Computed values

Calculations on the aqueous cleavage of the Si-O bond of SiF3-OAl(OH)3⁻ (a cluster model of a silicate of Al) by water (helped by H3PO4) (3 additional explicit water molecules, 1 M etchant, associative mechanism) with LC-ωPBE-D3(BJ)/SMD//B3LYP-D4 (remark: this method missed its lab check; includes the metal's uptake of water; the metal may hold too few waters; forms with a further bridge, which can be much lower, were left out) yield a Gibbs free energy change for forming the third intermediate (adduct) from the isolated reactants at 25 °C of -6.6 kJ mol⁻¹, a free energy ΔG of the fourth reaction intermediate referenced to infinitely separated reactants (adduct, 25 °C) of -3.1 kJ mol⁻¹ and a product-complex free energy at 25 °C, referenced to the free reactants of 0.2 kJ mol⁻¹. With rev-vdW-DF2, we obtain for an ordered monolayer of the phosphonic acid C12H24F3O3P (R-PO(OH)2 → RPO3H* + ½ H2, R = 12,12,12-trifluorododecyl) on bare Ir(111) substrate (remark: not checked against measurements; a thicker slab probably binds a little more strongly; a small difference, which magnifies errors) a differential reaction energy per molecule from 3.14 to 3.93 molecules/nm² (negative = favorable) of -2.3 eV and a differential reaction energy per molecule from 3.93 to 4.49 molecules/nm² (negative = favorable) of -2.0 eV. Calculations on one impact of a neutral 50 eV Ar atom on amorphous SiO2 with 4.1 Si-CH3 per nm² (incident along the normal, on a line that passes 0.98 Å from H 1.2 Å above the top and 1.54 Å from H 1.4 Å above the top, slab at 0 K, depths below the host's highest atom, negative above it) with r²SCAN molecular dynamics (remark: the total energy wasn't well conserved; one trajectory, not a mean; a learned potential made the glass) yield a kinetic energy of the impinging particle at a simulation time of 0.8 fs of 50.00 eV, a kinetic energy of the impinging particle at a simulation time of 5 fs of 49.77 eV, a kinetic energy of the impinging particle at a simulation time of 9.2 fs of 48.24 eV, a kinetic energy of the impinging particle at a simulation time of 13.6 fs of 43.55 eV, a kinetic energy of the impinging particle at a simulation time of 18 fs of 37.50 eV and a kinetic energy of the impinging particle at a simulation time of 22.8 fs of 32.25 eV. With RPBE on r²SCAN geometries, we obtain for a K_{Re} center in rhenium (space group P63/mmc) (remark: not checked against measurements; may not be converged with the cell's size) a K defect formation energy (reference: elemental bulk K) of 7.97 eV. Calculations on the etch step (*Ge)GeCl3 + Br(g) → *Ge• + GeBrCl3(g) (Br• breaking the last Ge-Ge back bond; once the site has reacted with 2 Cl2) on dimer-reconstructed Ge(100)-(2×1) surface with each dimer atom capped by one Cl (surface unit cell of 1.28 nm²) with transition-state theory on RPBE//r²SCAN+rVV10 (remark: r2SCAN+rVV10 missed its lab check on barriers; includes the strain of a crowded layer; semilocal DFT tends to lower or remove radicals' barriers; without the halogen atom's spin-orbit coupling) yield a lg(r/s⁻¹) per free surface site at 25 °C, starting from the gas at a pressure of 1 Torr of -4.3, a lg(r/s⁻¹) per free surface site at 250 °C, starting from the gas at a pressure of 1 Torr of -0.7 and a lg(r/s⁻¹) per free surface site at 600 °C, starting from the gas at a pressure of 1 Torr of 1.2. Calculations on Y in place of Ti at the head-to-tail 90° domain wall on (101) in tetragonal PbTiO3 (charge -1, defect at (0.5, 0.5, 0.5) of the non-polar parent's cell, one defect per 89 Å² of wall) with r²SCAN+rVV10 (remark: not checked against measurements; a lower bound) yield a pristine-wall migration barrier for the same area of wall of 0.043 eV. With transition-state theory on r²SCAN+rVV10, we obtain for the reaction SiH3(NiPr2) → SiH3* + NiPr2* (dissociative adsorption) on clean TiO2(110) surface of rutile (surface cell area 1.15 nm²) (remark: this method missed its lab check on barriers; sensitive to the slab's thickness) a log₁₀ of the first-order rate constant for reaction from the adsorbed state, in s⁻¹, at 100 °C of 0.5, a log₁₀ of the first-order rate constant for reaction from the adsorbed state, in s⁻¹, at 200 °C of 3.1, a log₁₀ of the first-order rate constant for reaction from the adsorbed state, in s⁻¹, at 300 °C of 4.8 and a log₁₀ of the first-order rate constant for reaction from the adsorbed state, in s⁻¹, at 400 °C of 5.9. Calculations on the reactant complex of the gas-phase abstraction Ru(cymene)(tmm) + CH3 → Ru(cyclo[C(CH(CH2)(CH3))CHCHC(CH3)CHCH])(tmm) + CH4 (doublet; cymene: p-cymene, tmm: trimethylenemethane) with ωB97X-D3(BJ) yield an entropy with respect to the infinitely separated reactants (298 K, 1 bar) of -93.8 J/(mol K), a q_Hirshfeld (first reactant fragment) of -0.01 e and a spin density summed over the first reactant's atoms of 0.03. With HISS, we obtain for a Si vacancy with added 4 H near the interface of HfO2 on Si(001) (3.1 Å deep in Si, interface 1, top HfO2/Si(001) interface) (remark: one site in one model; includes a wider rearrangement of the stack; the carrier is trapped on other atoms nearby; its depth differs with its charge; not checked against measurements) an E_bind(4 H) referenced to free atoms, positive for binding, q = +1 for both initial and final states of 11.69 eV. Calculations on an H atom (neighbours In at 1.77 Å (which has 5 O), Ga at 1.87 Å (4 O); nearest O at 2.42 and 2.43 Å; H at 2.13 Å) at an O vacancy holding two H (charge 0; as two H on metals; the missing O was bonded to 3 In and 1 Ga; nearest metals In at 2.1 Å, Ga at 2.2 Å, In at 2.4 Å, In at 2.4 Å and Ga at 3.7 Å) in amorphous In-Ga-Zn oxide (In:Ga:Zn = 3:2:1) with HSE06 on r²SCAN geometries (remark: such values missed their lab check, which had only other elements; a learned potential made the glass) yield a C_Q(²H) of 0.076 MHz and a quadrupole asymmetry parameter η of 0.11. With DD-PBE0 + transition-state theory with r²SCAN prefactors, we obtain for H interstitial in amorphous InGaZnO4 (simulation cell of 168 atoms, sample ID 7) (remark: a learned potential made the glass; the activation energy is too high, to judge by measurements) an activation energy of the defect diffusion coefficient, charge +1, 100–400 °C of 1.04 eV and a log10 of the frequency factor D0 for diffusion in cm²/s, charge +1, 100–400 °C of -2.2. Calculations on a zero-bias junction of w-Al0.86B0.14N(0001) with Si-terminated NiSi2(111) on both sides (8 cation planes, zigzag-chain ordering, coherently strained CaF2-structure NiSi2, abrupt single-domain) with RPBE on r²SCAN+rVV10 geometries (remark: not checked against measurements; the electrode is strained by up to 5.8%; an electrode reconstructed) yield an internal electric field along the film normal (positive along the polarization) of 3.8 MV/cm. With r²SCAN-D4//ωB97X-D3(BJ), we obtain for the gas-phase dissociation W(CO)5(PMe3) → W(CO)5 + PMe3 (remark: not checked against measurements) a bond dissociation energy (BDE) at 0 K of 2.30 eV. Calculations on the reaction CCTBA → CO* + C11H10Co2O5* (dissociative adsorption) on adsorbate-free W(110) (surface cell area 1.13 nm²) with r²SCAN+rVV10 (remark: the saddle may be that of another motion) yield a Bader partial charge of the reacting cobalt atom at the transition state of 0.39 e and a Bader partial charge of the reacting carbon atom at the transition state of 0.03 e. With harmonic transition-state theory on r²SCAN+rVV10//rev-vdW-DF2, we obtain for the reaction AlCpCl2* → AlCpCl* + Cl* on Al/Cu-terminated θ-CuAl2(101) (remark: the same calculation in rev-vdW-DF2 missed its lab check on barriers) a log10 k_fwd (s⁻¹) at 200 °C of 11.9, a log10 k_fwd (s⁻¹) at 300 °C of 12.1, a log10 k_fwd (s⁻¹) at 400 °C of 12.2, a log10 of the reverse reaction rate per site in s⁻¹ at unit coverages and 300 °C of 11.9 and a log10 of the reactive sticking coefficient at 300 °C of 0.0. With HISS + transition-state theory with r²SCAN prefactors, we obtain for interstitial H in amorphous In-Ti-O with an In/Ti atomic ratio of 5/1 (remark: a learned potential made the glass; the activation energy is too high, to judge by measurements on In-Ga-Zn oxides) a standard deviation across samples of the Arrhenius activation energy of defect diffusion, charge state +1, 100 to 400 °C of 0.23 eV. Calculations on an Au substitutional neighboring interstitial vanadium in silicon (charge -1, spin 3/2, about C3v symmetry, nucleus: Si with 4 Si at 2.36 to 2.43 Å and 1 V at 2.72 Å, 2.72 Å from the atom with the most spin, mean of 3 alike) with hybrid DFT (HSE06) (remark: sensitive to the k-mesh) yield a ∫(ρ↑ − ρ↓) dV over the atom's Voronoi cell of 0.072 electrons, a local s-channel spin population (PAW-sphere projection) of -0.001 electrons, a p-orbital spin population in the atom's PAW sphere of 0.016 electrons and a d-orbital spin population in the atom's PAW sphere of 0.002 electrons. Calculations on N on O's site next to interstitial H in HfSiO4 (space group I41/amd) (in its lowest form at each charge) with DFT (r2SCAN) (remark: not checked against measurements) yield a (+2/0) defect level above the top of the valence band of 0.28 eV, a linear pressure coefficient of ε(+2/0) − E_VBM of -4 meV/GPa and a pressure coefficient of EC − ε(+2/0) of 29 meV/GPa. With DFT (r2SCAN), we obtain for an O atom (bonded to 2 In and 2 Zn; 3.63 Å from the defect) at an O vacancy holding one H (charge -1; as H on metal; the missing O was bonded to 2 In and 1 Ga; nearest metals Ga at 1.6 Å, In at 1.7 Å, In at 2.4 Å, Zn at 3.3 Å and Zn at 3.7 Å) in amorphous multicomponent oxide with In, Ga and Zn cations in a mole ratio of 5:1:6 (remark: not checked against measurements; a learned potential made the glass; it may ionize in a larger cell; metals trap two of the electrons, and in HSE06 such forms are almost never as stable as charge +1; without the cell's charged background, about 0.2 eV higher per unit of positive charge; with the core hole its sign may differ) an initial-state O 1s core-level shift (CLS) from the mean O binding energy in the defect-free film of 0.31 eV and an O 1s BE shift (initial state only, same atom, defective minus pristine) of -0.04 eV. Calculations on an O atom (neighbours Zn at 1.90 Å (which has 4 O), Zn at 1.94 Å (5 O), In at 2.23 Å (5 O); 2.6 Å from the defect) at interstitial H (charge -1; as H on metal; nearest metals Zn at 1.6 Å, In at 2.0 Å, Zn at 2.7 Å, Zn at 2.8 Å and Zn at 3.1 Å) in amorphous multicomponent oxide with In, Ga and Zn cations in a mole ratio of 4:2:3 with DFT (r2SCAN) (remark: such values missed their lab check; a learned potential made the glass; usually not the lowest form at this charge; includes a lasting rearrangement of the glass; the sign means little, as η is near 1) yield an electric quadrupole coupling constant C_Q of the O-17 nucleus of 2.41 MHz and a quadrupole asymmetry parameter η of 0.99. With transition-state theory on r²SCAN+rVV10, we obtain for an isolated Sb adatom at the A step of stepped Ag(111) (square microfacet) (remark: this method missed its lab check on barriers; the prefactor is assumed, and may be tenfold off; only a scale, as the barrier is under 3 kT) an exchange rate per path for step descent at 25 °C of 1.5e+11 s⁻¹, an exchange rate per path for step descent at 100 °C of 2.5e+11 s⁻¹, an exchange rate per path for step descent at 250 °C of 4.5e+11 s⁻¹ and an exchange rate per path for step descent at 400 °C of 6.2e+11 s⁻¹. With r²SCAN+rVV10 with HSE06 band edges, we obtain for Pt on Ge's site in cristobalite-like GeSe2 (space group I-42d) (remark: spin-orbit coupling matters here, and is left out; less sure for a partly filled d or f shell; a lower state may be missing) a (+1/0) defect level above the top of the valence band of 0.37 eV, a (+1/0) defect level below the bottom of the conduction band of 2.01 eV, a (0/−1) defect level above the top of the valence band of 1.05 eV and a (0/−1) defect level below the bottom of the conduction band of 1.32 eV. With rev-vdW-DF2, we obtain for an ordered monolayer of the amine C12H27N (R-NH2 → RNH2*, R = dodecyl) on bare CoSi2(111), ending in a Si-Co-Si trilayer (3.28 molecules/nm², 2 per cell) (remark: this kind of calculation missed its lab check; such changes were mostly too negative) a work function shift ΔΦ on coating of -2.77 eV. Calculations on the etch step (*Si)GeCl3 + Cl(g) → *Si• + GeCl4(g) (Cl• breaking the last Ge-Si back bond, from the Ge side; once the site has reacted with 2 Cl2) on Si0.5Ge0.5(100)-(2×1) with one Cl per dimer atom (bonded neighbors of one Ge in the initial state: Cl (2.17 Å), Cl (2.18 Å), Cl (2.19 Å), Si (2.53 Å), lateral cell area 1.22 nm²) with HSE06-D3(BJ)//r²SCAN+rVV10 (remark: not checked against measurements; includes the strain of a crowded layer; one random arrangement of the alloy) yield a desorption energy of the product molecule of 0.44 eV. With r²SCAN on HSE06 geometries, we obtain for a Hf_{Ga} center in gallium phosphide (charge -1, spin 1, about C3v symmetry, nucleus: Ga with 4 P at 2.35 to 2.36 Å, 7.73 Å from the atom with the most spin, mean of 6 alike) (remark: rough, as it's sensitive to the k-mesh; the isotropic part lacks core polarization; in a test radical the isotropic part was over 25% off the all-electron value) a ⁶⁹Ga isotropic hyperfine coupling of 10.7 MHz and an anisotropic part (A∥ − a_iso)/2 of the ⁶⁹Ga hyperfine interaction of 0.41 MHz. Calculations on an adlayer of CH3 on Al-terminated NiAl(100) (1.0 nm² cell) with optB88-vdW//rev-vdW-DF2 (remark: not checked against measurements) yield an average binding energy per adsorbate at 11.0 per nm², with negative meaning bound of -2.08 eV. Calculations on the reaction Me* + H* → CH4 (ligand's removal by adsorbed hydrogen; following CH4 → Me* + H*) on adsorbate-free Al(111) (surface cell area 1.10 nm²) with transition-state theory on r²SCAN+rVV10 (remark: not checked against measurements) yield a log10 k (k in s⁻¹) at 100 °C of 0.0, a log10 k (k in s⁻¹) at 200 °C of 2.8, a log10 k (k in s⁻¹) at 300 °C of 4.6 and a log10 k (k in s⁻¹) at 400 °C of 5.8. With r²SCAN+rVV10, we obtain for a shorted capacitor of tetragonal (P4mm) BaTiO3 (001) between Pt(001) electrodes (17 cation planes thick, ending in BaO, fcc Pt strained to fit the film, abrupt single-domain model, with La in place of all the outermost cations at its top interface, polarized away from the top interface, reached by spontaneous reversal from the opposite polarity, at the interface that the polarization points away from) (remark: not checked against measurements) an interface distance d from the film's terminal cations to the electrode's first atomic layer of 2.70 angstrom, a Δz_buckling (first electrode layer) of 0.00 angstrom, an areal charge density σ of the nearer electrode half from Bader analysis of -2.49 e/nm², a mean Bader charge on the outermost oxygen atoms of the film of -1.27 e and a max. height of film O above the film's terminating cation layer of 0.04 angstrom. Calculations on a C atom (bonded to 2 F, and to 2 Cu of the surface) of intact adsorbed CF2 on adsorbate-free Cu(111) (surface coverage 1.14 nm⁻²) with r²SCAN on r²SCAN+rVV10 geometries yield a Bader atomic charge q(C) in the electronic ground state of 0.97 e, a Bader atomic charge q(C) in the core-hole final state, hole charge counted of 0.25 e and a screening electrons gained by the adsorbate with the core hole (Bader count, which overstates charge transfer) of 1.19. Calculations on a Na_{Cu}-H_{i} pair in cuprite (cuprous oxide) (charge +1, C1 symmetry, local vibrational mode: the highest of 6, mainly a stretch of O-H) with HSE06 at r²SCAN's lattice (remark: the structure may be metastable in r2SCAN) yield a mode frequency (harmonic) of 3551 1/cm. Calculations on a C_{N}-Li_{Al} pair in aluminum nitride (charge -2, spin 1/2, about C3v symmetry, nucleus: Al with 1 C at 1.89 Å and 3 N at 1.89 to 1.94 Å, 1.89 Å from the atom with the most spin, mean of 3 alike) with PBEsol on HSE06 geometries yield a ²⁷Al nuclear quadrupole coupling constant (NQCC) of -9.85 MHz and a ∫(ρ↑ − ρ↓) dV over the atom's Voronoi cell of 0.014 electrons. With r²SCAN+rVV10, we obtain for the etch step *Al + *OH + HCl(g) → *Al-Cl + H2O(g) (HCl turning OH into H2O; once the site has reacted with 1 HCl) on pristine (1-102) facet of α-Al2O3 (1.22 nm² supercell) (remark: not checked against measurements; a higher saddle may lie on the way; the saddle covers only a later part of the step; the saddle covers only part of the step) an E(TS) − E(adsorbed products) of 0.48 eV.